Calculated properties

With AM05, we obtain for AuHgPb8 [C222] (constrained to the AuHgSn8 lattice) (remark: doubtful) a DOS(EF) of 0.283 states/eV per atom.